At the r2SCAN+rVV10 level, a NdScO₃(001) (Pnma)/BAs(110) (F4̄3m) junction shows a work of separation of 2.07 J m-2, a closest atomic contact across the interface of 1.43 Å and an interfacial dipole shift of -2.83 eV. According to r2SCAN+rVV10 with HSE06 band edges, P21/m V2O5(001) on P42/nmc HfO2(101) has a valence-band edge of the film above that of the substrate of -1.48 eV and a conduction-band edge of the film above that of the substrate of -4.95 eV. At the r2SCAN+rVV10 level, a Cr(110) (Im3̄m)/HfO₂(110) (Pca2₁) junction shows a closest atomic contact across the interface of 2.02 Å and an interfacial dipole shift of 2.17 eV. According to r2SCAN+rVV10 with HSE06 band edges, TbAs(100) (Fm3̄m) on BN(100) (F4̄3m) (remark: this method failed a lab check: a barrier's change between two metals on one substrate; 4f levels left out) has a φBn of 4.09 eV and a φBp of 1.70 eV.